Os3Ir (P63/mmc), (10-10) surface
functional: DFT-r2SCAN
work function: 5.24 eV

orthorhombic Ni₂IrGa₃(001) (Cmmm, #65), NM calculation
functional: DFT-r2SCAN
work function: 4.59 eV

L21 Pd₂ZrAl(331)
functional: DFT-r2SCAN
work function: 4.18 eV

rhombohedral Y₆Pt₇Ag(4-3-11) (R-3, #148)
functional: DFT-r2SCAN
work function: 3.43 eV